formula & symmetry & method & result \\
\hline
Mg2SnSiN4 & P2_1 & r2SCAN & density 4.307 g/cm³; mean distance to the nearest neighbour 1.900 Å; lattice constant a 5.625 Å; lattice constant b 5.135 Å; lattice constant c 6.712 Å; β of the conventional cell 90.38 ° \\
Th4As3PTe4 & I-42m & r2SCAN & density 8.552 g/cm³; mean distance to the nearest neighbour 3.087 Å; lattice constant a 6.108 Å; lattice constant c 17.64 Å; mean distance from As to its 8 nearest neighbours 3.038 Å; mean distance from P to its 8 nearest neighbours 3.020 Å \\
BaTeO4 & I4_1/a & PBEsol & density 5.468 g/cm³; mean distance to the nearest neighbour 1.987 Å; lattice constant a 5.672 Å; lattice constant c 12.42 Å \\
Ge2S3Se & R-3m & LDA & density 4.589 g/cm³; mean distance to the nearest neighbour 2.422 Å; lattice constant a 6.963 Å; lattice constant c 16.57 Å; mean distance from Ge to its 6 nearest neighbours 2.432 Å \\
Fe5CuPd2N2 (iron copper palladium nitride) & I4/mmm & PBE & density 8.384 g/cm³; mean distance to the nearest neighbour 2.089 Å; lattice constant a 5.441 Å; lattice constant c 7.809 Å; mean distance from Cu to its 2 nearest neighbours 1.981 Å; mean distance from Fe to its 2 nearest neighbours 1.924 Å \\
SnGeI4 & P2/m & rVV10 & density 4.926 g/cm³; mean distance to the nearest neighbour 3.101 Å; mean distance from Ge to its 6 nearest neighbours 3.082 Å; mean distance from Sn to its 6 nearest neighbours 3.211 Å \\
Pt3Te2Se4 & C2/m & PBE+D3(BJ) & density 9.958 g/cm³; mean distance to the nearest neighbour 2.573 Å; lattice constant a 6.703 Å; lattice constant b 11.61 Å; lattice constant c 4.957 Å; β of the conventional cell 91.03 ° \\
Mg2SO & P4/mmm & PBEsol & density 2.917 g/cm³; mean distance to the nearest neighbour 2.378 Å; mean distance from O to its 6 nearest neighbours 2.396 Å; mean distance from S to its 6 nearest neighbours 2.396 Å \\